r²SCAN gives a substitutional phosphorus impurity at the amorphous-Pt₀.₅₀Si₀.₅₀-on-Si contact (sample 2, atomic plane 1, Si site 3, first shell of 2 Pt and 2 Si) a ΔV on dopant incorporation of 0.257 Å³, a residual energy after dopant removal of 0.00024 eV and a residual volume change after dopant removal (absolute value) of 0.070 Å³.